Cl on O's site in WSb2O6 (space group P-1) (site 2i at 0.31 0.12 0.44) was studied in r2SCAN with HSE06 band edges (remark: further charges may be stable), where its transition level above valence band (+1/0) equals 2.43 eV and its transition level below conduction band (+1/0) equals 0.01 eV.

Within HSE06 hybrid DFT, an O interstitial in gamma-calcium orthogermanate is found to have a transition level above valence band (+2/+1) of 0.20 eV, a transition level below conduction band (+2/+1) of 5.30 eV, a transition level above valence band (+1/0) of 1.24 eV, a transition level below conduction band (+1/0) of 4.25 eV, a transition level above valence band (0/-1) of 3.19 eV and a transition level below conduction band (0/-1) of 2.30 eV.

An interstitial H atom in orthorhombic Cd₄OS₃ (space group Pmn2₁) was studied in DD-RSH-CAM, where its transition level above valence band (+1/0) equals 2.31 eV and its transition level below conduction band (+1/0) equals 0.02 eV.

Substitutional Zr on the Er site in monoclinic MoErO₄F (space group P2₁/c) was studied in DD-RSH-CAM (remark: further charges may be stable; 4f levels left out), where its transition level above valence band (+1/0) equals 5.26 eV and its transition level below conduction band (+1/0) equals 1.72 eV.

Within HSE06 hybrid DFT, substitutional La on the Ca site in monoclinic Ca₂Sb₂S₅ (space group P2₁/c) (Wyckoff position 4e at (0.33, 0.23, 0.17)) (remark: further charges may be stable) is found to have a transition level above valence band (+1/0) of 2.12 eV and a transition level below conduction band (+1/0) of 0.02 eV.

Substitutional La on the Hg site in orthorhombic CdHgTe₂ (space group Pmn2₁) was studied in r2SCAN+rVV10 with HSE06 band edges, where its transition level above valence band (+1/0) equals 0.71 eV and its transition level below conduction band (+1/0) equals 0.00 eV.

Within HSE06 hybrid DFT, substitutional Ca on the Ga site next to substitutional Li on the Ga site in gallium nitride (remark: the host may rearrange around Ca_Ga–Li_Ga(0)) is found to have a transition level above valence band (0/-2) of 1.34 eV and a transition level below conduction band (0/-2) of 1.86 eV.

An In-site vacancy in stannite-type InZn₂CuSe₄ was studied in r2SCAN with HSE06 band edges, where its transition level above valence band (-2/-3) equals 1.37 eV and its transition level below conduction band (-2/-3) equals 0.06 eV.

Substitutional F on the C site next to substitutional P on the Si site in 4H-silicon carbide was studied in HSE06 hybrid DFT, where its transition level above valence band (+3/+2) equals 0.29 eV, its transition level below conduction band (+3/+2) equals 2.85 eV, its transition level above valence band (+2/+1) equals 1.99 eV, its transition level below conduction band (+2/+1) equals 1.15 eV, its transition level above valence band (+1/0) equals 2.42 eV and its transition level below conduction band (+1/0) equals 0.72 eV.

Within HSE06 hybrid DFT, a Te antisite on the Sb site in orthorhombic ScSbTe₃ (space group Pnma) is found to have a transition level above valence band (+1/0) of 0.63 eV, a transition level below conduction band (+1/0) of 0.52 eV, a transition level above valence band (0/-1) of 0.65 eV and a transition level below conduction band (0/-1) of 0.50 eV.

Within HSE06 hybrid DFT, substitutional Hf on the Al site next to an Al-site vacancy in aluminum nitride is found to have a transition level above valence band (+2/+1) of 0.10 eV, a transition level below conduction band (+2/+1) of 5.50 eV, a transition level above valence band (+1/0) of 1.07 eV, a transition level below conduction band (+1/0) of 4.53 eV, a transition level above valence band (0/-1) of 2.01 eV and a transition level below conduction band (0/-1) of 3.58 eV.

A P antisite on the Al site in rhombohedral AlGaP₂ (space group R3m) was studied in HSE06 hybrid DFT, where its transition level above valence band (+2/+1) equals 1.26 eV, its transition level below conduction band (+2/+1) equals 1.01 eV, its transition level above valence band (+1/0) equals 1.39 eV, its transition level below conduction band (+1/0) equals 0.87 eV, its transition level above valence band (0/-1) equals 2.19 eV and its transition level below conduction band (0/-1) equals 0.07 eV.